Relaxed structures from a DFT study of the aqueous cleavage of the Si-O bond of SiF3-OSiF3 (a cluster model of SiO2) by water (helped by H3PO4); 3 further explicit waters

They can include metastable forms and fragments. Learned potentials proposed many of the starting structures.

The reactants' complex (6 F, 11 H, 9 O, 1 P and 2 Si atoms, singlet), relaxed in B3LYP-D4 in a continuum of water:
29
pbc="F F F"
F -1.094 -4.711 0.003
Si -0.564 -3.223 0.12
F -1.077 -2.686 1.51
F -1.247 -2.431 -1.061
O 1.029 -3.279 0.013
Si 2.484 -2.625 -0.083
F 2.922 -1.858 1.222
F 2.66 -1.689 -1.34
F 3.519 -3.809 -0.266
O 1.049 2.89 -1.148
O -1.001 1.215 1.186
P 0.39 0.487 1.371
O 1.444 1.62 1.11
O 0.491 -0.566 0.199
O 0.596 -0.157 2.683
O -3.122 -0.234 0.886
O -1.376 3.621 -0.25
O 0.267 0.452 -2.138
H 1.667 3.562 -1.474
H 0.2 3.353 -0.92
H -1.816 0.614 1.082
H 1.358 2.129 0.24
H 0.365 -0.183 -0.748
H -3.144 -0.631 0
H -3.14 -0.989 1.496
H -1.431 4.383 0.347
H -1.333 2.838 0.34
H 0.562 1.377 -1.957
H -0.657 0.53 -2.422

The products' complex (6 F, 11 H, 9 O, 1 P and 2 Si atoms, singlet), relaxed in B3LYP-D4 in a continuum of water:
29
pbc="F F F"
F 0.833 -3.145 -2.575
Si 0.713 -1.678 -1.982
F 1.98 -0.868 -2.515
F -0.539 -1.025 -2.718
O 0.601 -1.723 -0.412
Si -2.096 -2.311 0.927
F -2.025 -2.951 -0.524
F -0.926 -2.904 1.816
F -3.422 -2.901 1.58
O 3.988 1.069 -1.242
O 2.496 2.299 0.484
P 1.115 1.592 0.649
O 0.462 1.707 -0.781
O 1.194 0.172 1.116
O 0.351 2.512 1.65
O -2.032 0.881 -1.088
O -1.599 1.323 2.82
O -2.128 -0.724 0.944
H 4.667 0.521 -0.816
H 3.412 0.436 -1.705
H 3.118 1.832 -0.176
H -0.494 1.421 -0.873
H 0.852 -0.944 0.216
H -2.728 1.559 -1.076
H -2.11 0.428 -1.944
H -1.34 0.965 3.685
H -0.421 2.049 2.147
H -1.808 0.539 2.267
H -2.111 -0.133 0.126

An intermediate (6 F, 11 H, 9 O, 1 P and 2 Si atoms, singlet), relaxed in B3LYP-D4 in a continuum of water:
29
pbc="F F F"
F 0.783 2.636 -1.727
Si 1.265 1.318 -2.478
F 2.824 1.532 -2.73
F 0.594 1.369 -3.919
O 0.918 -0.012 -1.735
Si 1.165 -0.9 -0.275
F 2.53 -1.695 -0.817
F 0.174 -2.155 -0.827
F 2.146 0.339 0.393
O 0.429 -0.972 3.645
O -1.386 0.667 2.582
P -0.801 1.061 1.177
O -1.871 1.758 0.401
O 0.426 2.027 1.447
O -0.259 -0.211 0.518
O 1.396 -1.88 1.332
O -1.991 -1.329 -2.253
O -2.168 1.161 -2.015
H 1.048 -1.518 2.2
H 1.097 -0.519 4.187
H -0.767 0.076 3.102
H -1.224 -1.662 -1.734
H 1.281 1.618 1.175
H 2.292 -2.222 1.485
H -2.07 1.426 -1.006
H 0.094 -1.696 4.199
H -2.769 -1.784 -1.892
H -2.117 0.111 -2.102
H -3.039 1.456 -2.332

An intermediate (6 F, 11 H, 9 O, 1 P and 2 Si atoms, singlet), relaxed in B3LYP-D4 in a continuum of water:
29
pbc="F F F"
F 2.403 -3.78 -0.112
Si 1.542 -2.497 0.289
F 2.074 -2.114 1.732
F 0.062 -3.051 0.428
O 1.679 -1.414 -0.848
Si 2.326 0.041 -1.344
F 3.664 -0.031 -2.273
F 3.273 0.173 0.038
F 1.376 -0.042 -2.773
O -1.201 -0.863 -2.741
O -0.143 -0.331 1.257
P -0.016 0.903 2.084
O 0.636 0.674 3.502
O -1.398 1.572 2.412
O 0.928 1.979 1.472
O -3.076 1.721 0.338
O -2.063 -0.622 -0.37
O 1.604 1.504 -0.952
H -0.251 -0.614 -2.782
H -1.238 -1.792 -3.02
H -1.262 -0.556 0.271
H -4.019 1.763 0.569
H -2.041 1.658 1.646
H 0.158 0.059 4.086
H -2.914 2.485 -0.241
H -1.708 -0.708 -1.343
H -2.542 0.25 -0.258
H 1.217 1.816 0.506
H 0.927 1.816 -1.572

An intermediate (6 F, 11 H, 9 O, 1 P and 2 Si atoms, singlet), relaxed in B3LYP-D4 in a continuum of water:
29
pbc="F F F"
F 0.093 2.411 0.337
Si -1.028 1.993 -0.7
F -2.431 2.115 0.025
F -1.015 3.116 -1.822
O -0.737 0.559 -1.304
Si -1.424 -0.638 -2.226
F -0.873 -0.839 -3.735
F -2.667 0.34 -2.757
F -2.473 -1.655 -1.528
O -1.32 1.964 3.292
O -0.085 -1.647 3.352
P 0.006 -1.071 1.876
O 1.359 -0.315 1.974
O -1.167 -0.051 1.688
O -0.076 -2.126 0.828
O -0.118 -1.797 -1.697
O 2.654 0.448 -0.063
O 2.326 -1.093 -2.346
H -0.648 2.627 3.065
H -1.143 1.737 4.219
H -0.909 -2.126 3.549
H 1.835 -0.02 1.102
H -1.205 0.723 2.349
H -0.084 -1.95 -0.686
H 2.384 -0.594 -3.178
H 2.54 -0.085 -0.885
H 2.427 1.358 -0.308
H 0.818 -1.565 -1.986
H 2.962 -1.822 -2.437

An intermediate (6 F, 11 H, 9 O, 1 P and 2 Si atoms, singlet), relaxed in B3LYP-D4 in a continuum of water:
29
pbc="F F F"
F -1.674 0.609 -1.481
Si -2.183 -0.639 -0.639
F -2.917 -1.581 -1.692
F -3.34 -0.092 0.306
O -1.011 -1.361 0.107
Si -0.62 -2.431 1.415
F 0.399 -3.227 0.402
F -0.232 -3.509 2.63
F -2.193 -2.857 1.551
O -0.41 3.175 0.254
O -0.736 1.141 1.7
P 0.49 0.29 2.111
O -0.025 -1.166 2.354
O 1.66 0.35 1.191
O 0.845 0.822 3.561
O 0.826 -1.984 -2.151
O 0.559 2.346 -2.204
O 1.824 0.229 -1.335
H -0.039 2.93 -0.628
H 0.222 3.802 0.639
H -0.566 1.984 1.109
H 1.125 2.967 -2.691
H 0.604 -2.477 -1.339
H 1.479 -2.53 -2.616
H 1.417 -0.648 -1.684
H 1.642 0.43 3.96
H -0.185 2.15 -2.798
H 1.318 1.016 -1.718
H 1.722 0.258 -0.313
